HSE06//r2SCAN+rVV10 run on initially bare bixbyite Y2O3(111), after adsorbing 9.3 HCl per nm², 1.94 nm² cell (remark: a rebuilt layer, which a real surface needn't reach) finished: shift of the vacuum level from the unmodified surface (against the potential deep in the slab) = 1.96 eV
DFT-PBEsol run on HfO2:(Si,Sn) in the polar Pca2₁ phase, on 3.12% and 3.12% of cation sites respectively, unstressed, one Hf30SiSnO64 special quasi-random structure, single-domain, long axis labelled 1, positive 3 along the polarization relative to the fluorite parent phase (remark: not checked against measurements) finished: elastic constant C44 = 85 GPa, elastic constant C55 = 72 GPa, elastic constant C66 = 114 GPa
r2SCAN with spin–orbit coupling run on LuRh3B2 [P6/mmm] (remark: not checked against measurements) finished: product ρλ of resistivity and mean free path (constant mean free path, along a) = 31.7 ×10⁻¹⁶ Ω m², product ρλ of resistivity and mean free path (constant mean free path, along c) = 5.75 ×10⁻¹⁶ Ω m², product ρλ of resistivity and mean free path (constant mean free path, averaged over directions) = 12.7 ×10⁻¹⁶ Ω m²
DFT-HSE06 run on a-HfO2 on a-In2O3, O atom (bonded to 4 Hf at 2.13 to 2.28 Å; 4.8 Å into the amorphous HfO2 from the interface) in a stack (remark: one small model of the interface) finished: intrinsic-atomic-orbital (IAO) charge of O (ground state) = -0.78 e
PBE0-D3(BJ)//ωB97X-D3(BJ) run on dissociative electron attachment to gas-phase MoCl5(SH) producing MoCl5⁻ and SH (remark: not checked against measurements) finished: thermochemical threshold energy at 0 K = -3.34 eV
rev-vdW-DF2//r2SCAN+rVV10 run on hydroxylated monoclinic HfO2 (001) slab, 7.6 bridging OH per nm², 7.6 OH per nm² replaced by Cl, removal of one surface atom as HfCl4(g), 1.05 nm² surface cell (remark: not checked against measurements; an upper bound) finished: removal energy (at the easiest site found, with any ligands taken from the surface) = 2.39 eV
rev-vdW-DF2 run on reaction of adsorbed cyclo[C(CC)CCH(O)CHCHCH] with adsorbed O to adsorbed cyclo[C(CC)CCH(O)CCHCH] and OH on Mo(111) (remark: this method missed its lab check) finished: activation barrier from the separately adsorbed reactants = 1.81 eV
harmonic transition-state theory on rev-vdW-DF2 run on the reaction HCN* → CH* + N* on Ru(0001) precovered with 9.8 CH per nm², 1.02 nm² cell (remark: this method missed its lab check on clean surfaces' barriers) finished: log10 of the forward rate constant in s⁻¹ (200 °C) = 4.7, log10 of the forward rate constant in s⁻¹ (300 °C) = 6.2, log10 of the forward rate constant in s⁻¹ (400 °C) = 7.2, log10 of the backward rate constant in s⁻¹ (300 °C, per site at unit coverages) = 0.3
DFT (LDA) run on perovskite compound GdScO3, (001) epilayer, biaxial strain -3%, SG P21/m, pseudocubic a ≤ b, single domain, T = 0 K, const. strain (remark: not checked against measurements) finished: permittivity between fields of ±1 MV/cm (normal to the film) = 30.3, polarization induced by 1 MV/cm (normal to the film) = 2.59 μC/cm², energy density stored at 1 MV/cm (normal to the film) = 1.30 J/cm³
DFT-r2SCAN run on interstitial metal atom, Zn, in organosilicate low-k dielectric (SiCOH) with [CH3]/[Si] = 2/3, charge state q = +1, lowest-energy site per supercell, averaged over supercells (remark: this method missed its lab check; the glass is a bond-switching model) finished: distance from Zn to its nearest atom = 2.16 Å
PBEsol on r2SCAN geometries run on MoSi2 (moly disilicide) [I4/mmm], substitutional Li impurity at the Si site (remark: not checked against measurements; may not be converged with the cell's size) finished: solution energy (against bulk Li and bulk Si) = 1.15 eV
HSE06 on r2SCAN geometries run on a-In–Ga–Zn–O with cation ratio In:Ga:Zn = 4:2:3, O atom (bonded to 1 In, 1 Ga and 1 Zn; 3.85 Å from the defect) at interstitial H (charge -1; as a hydroxyl; nearest metals Zn at 2.5 Å, In at 2.5 Å, In at 2.5 Å, In at 2.7 Å and Zn at 2.9 Å) (remark: such values missed their lab check; a learned potential made the glass; it may ionize in a larger cell; metals trap two of the electrons, and in HSE06 such forms are almost never as stable as charge +1) finished: quadrupole coupling C_Q of ¹⁷O = 3.27 MHz
PBEsol + transition-state theory with r2SCAN vibrations run on Al3Ni [Pnma], interstitial Al (remark: the same calculation in r2SCAN missed its lab check on diffusion in compounds; its lowest form is Al on Ni's site plus Ni interstitial) finished: log10 of the defect's own diffusion coefficient in cm²/s at 300 °C (along b) = -6.2
one-shot HSE06 on r2SCAN+rVV10 orbitals and geometries run on polar o-phase (Pca21) Hf0.5Zr0.5O2 (011) film with 8 layers of metal ions and vacuum on both sides, polarization along the c axis, alternating Hf/Zr layers, coverage of 3 HCl per 37 Å² on each surface (remark: this method missed its lab check; it may have no barrier to the lower form; some molecules are loosely bound and turn easily; sensitive to the arrangement of H; only metastable; the k-mesh can miss a band edge) finished: ionisation energy (from the bulk band edge, polarization's positive face) = 8.52 eV, ionisation energy (from the bulk band edge, polarization's negative face) = 10.72 eV
HISS run on O vacancy with added F near the interface of amorphous HfO2 on monolayer WSe2, distance from interface 1 into the amorphous HfO2: 2.0 Å (remark: one site in one model; the defect moves or rebonds away from this site; includes a wider rearrangement of the stack; a lower structure may be missing; not checked against measurements) finished: passivation reaction energy (negative if exothermic) exchanging atoms with F2 molecules (Fermi level at mid-gap of monolayer WSe2) = -5.68 eV, passivation reaction energy (negative if exothermic) from HF, releasing 1/2 H2 (Fermi level at mid-gap of monolayer WSe2) = -2.64 eV
LAK on r2SCAN geometries run on a-In–Ga–Zn–O with cation ratio In:Ga:Zn = 1:1:2, Ga atom (bonded to 4 O; 3.41 Å from the defect) at an O vacancy (charge 0; the missing O was bonded to 1 In and 2 Ga; nearest metals Ga at 1.5 Å, Ga at 1.6 Å, In at 2.3 Å, Zn at 3.1 Å and Ga at 3.4 Å) (remark: such values missed their lab check; a learned potential made the glass) finished: quadrupole coupling C_Q of ⁷¹Ga = -4.1 MHz
r2SCAN+rVV10 run on borophosphosilicate glass with three B and two P to 14 Si (modelled as Si28B6P4O75), reaction B-O + H2 → B-H + H-O of one molecule with one B-O bond, at one 1.35 Å bond picked as typical, with the attacked B bonded to 3 O, and the leaving O to 1 B and 1 Si at an angle of 142° to the bond (remark: this method missed its lab check on reaction energies; the glass is a bond-switching model) finished: free energy of reaction (each gas at 1 bar, 25 °C) = 1.45 eV, free energy of reaction (each gas at 1 bar, 400 °C) = 1.89 eV, free energy of reaction (each gas at 1 bar, 900 °C) = 2.47 eV
ωB97M-V//r2SCAN+rVV10 run on defective α-AlF3(01-12) surface with one AlF3 added as an ad-unit, ligand transfer F* + SiCl4 → Cl* + SiFCl3, which hands Cl to the added Al atom (originally bonded to 5 F), 1.92 nm² surface cell (remark: not checked against measurements; the product has a lower form) finished: reaction energy (from the separated reactants to the separated products) = 0.68 eV, desorption energy of the gaseous product = 1.13 eV
rev-vdW-DF2 run on clean tungsten (110) surface, ordered monolayer of the thiol C12H26S (R-SH → RS* + ½ H2, R = dodecyl), packing density 4.04 molecules/nm², 2 per supercell (remark: not checked against measurements) finished: reaction energy per molecule (from the uncoated surface and the gas, negative if favourable) = -3.34 eV, reaction energy per area (from the uncoated surface and the gas, negative if favourable) = -13.5 eV/nm², work function of the uncoated surface = 5.07 eV
vdW-DF2 run on Cl2 adsorption complex on clean Co(0001), coverage 1.19 per nm², reacted: split into 2 × Cl (on Co), 1 Cl-Cl bond opened (remark: the same calculation in r2SCAN+rVV10 missed its lab check) finished: reactive adsorption energy from the gas (negative if exothermic) = -4.07 eV
DFT (LDA) run on perovskite LaAlO3, (110) film at -2% biaxial strain, space group Imma, pseudocubic axes a ≤ b (remark: the same calculation in r2SCAN+rVV10 missed its lab check; r2SCAN+rVV10 missed a lab check of how strain shifts anatase's soft mode) finished: soft-mode frequency along a = 198 cm-1, soft-mode frequency along b = 198 cm-1, soft-mode frequency along c = 200 cm-1, soft-mode share of the ionic permittivity along a = 0.37, soft-mode share of the ionic permittivity along b = 0.37, soft-mode share of the ionic permittivity along c = 0.75
RPBE run on a single Ag adatom on θ-TaN(0001), with a full layer of NH in the places of the next N, unreacted with the surface (remark: the same calculation in r2SCAN+rVV10 missed its lab check; an idealized termination) finished: binding energy against the free atom (positive if bound) = 0.17 eV
ωB97M-V/SMD//B3LYP-D4 run on first transition state in the aqueous cleavage of the Si-O bond of Si(CH=CH2)(OH)2-OSiH3 (a cluster model of a low-k film or a silane's monolayer) by acid hydrolysis with H3O⁺, 3 further explicit waters, etchant at 1 mol/L, associative path; at this point: Si-O forms and 2 H transfers finished: Si-O Wiberg bond order (bond to the leaving group) = 0.46, intrinsic atomic orbital charge on the central Si = 1.76 e, intrinsic atomic orbital charge on the leaving O = -0.89 e, Si-O Wiberg bond order (forming bond) = 0.37
PBEsol at r2SCAN's lattice run on alpha-aluminum(III) oxide, substitutional C impurity at the Al site next to a substitutional Zn impurity at the Al site, charge +2, C1 symmetry, local vibrational mode: the 3rd highest of 3, mostly of atoms other than the defect's C (remark: its lab check passed, but had no case like this) finished: harmonic wavenumber = 1038 cm-1